DFT results

Task: estimate the RPBE + defect scattering theory result for the V_Cu-H_i associate in cubic Cu (space group Fm-3m, cubic).
Answer: dρ_0/dc (c → 0) 3.04 μΩ cm per at.%

Task: estimate the LAK + defect scattering theory result for N at a vacancy of Pt near Pt on Al's site in trigonal Pt2Al3 (space group P-3m1, trigonal) (replacing a single Al atom at Wyckoff position 2d) (remark: not checked against measurements).
Answer: direction-averaged residual resistivity per atomic percent in the dilute limit 54.9 μΩ cm per at.%